Computed values

Calculations on Sn₂In₂O₇ [Fd-3m, #227] with r2SCAN yield a CBM effective mass of 0.18 m_e.
Calculations on AlB₅N₆ [R32, #155] with PBE+D3(BJ) yield a CBM effective mass of 1.02 m_e.
With r2SCAN, we obtain for CaCO₃ [Pnma, #62] (+1.6% biaxial strain in the (001) plane) a CBM effective mass of 1.37 m_e.
Calculations on moschelite (HgI) [I4/mmm, #139] (+0.75% uniaxial strain along [100]) with BLYP+D3(BJ) (remark: doubtful: the gap is so narrow that the bands may be inverted) yield a CBM effective mass of 0.13 m_e.
Calculations on NaAuC2N2 [R-3] with r²SCAN+D4 yield a CBM effective mass of 0.24 m_e.
Calculations on MgZnO2 [P-4m2] (+2.4% biaxial strain in the (001) plane) with PBE yield a CBM effective mass of 0.26 m_e.
Calculations on ordered AlP₀.₂₅As₀.₇₅ [Pmm2, #25] with r2SCAN yield a CBM effective mass of 0.31 m_e.
Calculations on Sr2InVO6 [Fm-3m] with PBEsol yield a CBM effective mass of 2.08 m_e.
With PBEsol, we obtain for Cu4ClI3 [Cm] a CBM effective mass of 0.18 m_e.
With PBE+D3(BJ), we obtain for Ag2PbSnSe4 [I-4] (+3.38% shear strain between [110] and [001]) (remark: doubtful) a CBM effective mass of 0.44 m_e.
Calculations on AlInS₃ [Cm, #8] (-1% uniaxial strain along [010]) with PBE+D3(BJ) yield a CBM effective mass of 0.41 m_e.
With PBEsol, we obtain for NaBiO2 [R-3m] a CBM effective mass of 0.44 m_e.
Calculations on FeKSe₂ [C2/c, #15] (+0.75% biaxial strain in the (001) plane) with PBEsol (remark: doubtful: the gap is so narrow that the bands may be inverted) yield a CBM effective mass of 2.20 m_e.
Calculations on AlGaCu₂O₄ [P-3m1, #164] (-3% biaxial strain in the (0001) plane) with r2SCAN yield a CBM effective mass of 0.56 m_e.
With LDA, we obtain for SnTi₃O₈ [C2/m, #12] (+2.4% biaxial strain in the (001) plane, other dimensions held) a CBM effective mass of 0.71 m_e.
With revPBE, we obtain for Na₂SiO₃ [Cmc2₁, #36] (-1.2% biaxial strain in the (010) plane) a CBM effective mass of 0.48 m_e.
Calculations on SnBa₃S₅ [I4/mcm, #140] (+3% biaxial strain in the (001) plane, other dimensions held) with PBEsol yield a CBM effective mass of 0.72 m_e.
Calculations on Mg₃Se₂S [Cmc2₁, #36] (+1.5% biaxial strain in the (010) plane) with PBEsol yield a CBM effective mass of 0.21 m_e.
With PBEsol, we obtain for ScNaF₄ [P-6, #174] (-1% biaxial strain in the (11-20) plane) (remark: doubtful) a CBM effective mass of 8.45 m_e.
With PBEsol, we obtain for Zr₂HfO₆ [C2, #5] a CBM effective mass of 0.63 m_e.
With PBE, we obtain for ZrHfGe₂O₈ [Cm, #8] a CBM effective mass of 0.56 m_e.
Calculations on Ba2YBiO6 [P4/mmm] with PBEsol (remark: doubtful) yield a CBM effective mass of 0.35 m_e.
With rSCAN, we obtain for ScBiFe2O6 [R3] (remark: doubtful) a CBM effective mass of 8.94 m_e.
With LDA, we obtain for ordered Mg₀.₂₅Zn₀.₇₅S [Pmm2, #25] (+2% biaxial strain in the (001) plane) a CBM effective mass of 0.18 m_e.
With LDA, we obtain for KScAg4O4 [I-4m2] (at 5 GPa) a CBM effective mass of 0.31 m_e.
With LDA, we obtain for a 2D sheet of ordered WS₁.₅Se₀.₅ (+4% biaxial strain in its plane) a CBM effective mass of 0.25 m_e.
With LDA, we obtain for ZrCoBi [F-43m] (+1.5% biaxial strain in the (110) plane) (remark: doubtful) a CBM effective mass of 1.69 m_e.
With PBEsol, we obtain for AlGa₆As₆Sb [Cm, #8] (+0.8% biaxial strain in the (001) plane) (remark: doubtful: the gap is so narrow that the bands may be inverted) a CBM effective mass of 0.02 m_e.
With BLYP, we obtain for Al4P3As [R3m] (+2.25% shear strain between [1-100] and [0001]) a CBM effective mass of 0.36 m_e.
With r2SCAN, we obtain for Ga₂B₃N₄As [Imm2, #44] a CBM effective mass of 0.37 m_e.
With r²SCAN+rVV10, we obtain for GaBN₂ [P-6m2, #187] a CBM effective mass of 0.60 m_e.
With rev-vdW-DF2, we obtain for SnKCsCl₆ [F-43m, #216] (-2.4% uniaxial strain along [001], other dimensions held) a CBM effective mass of 0.44 m_e.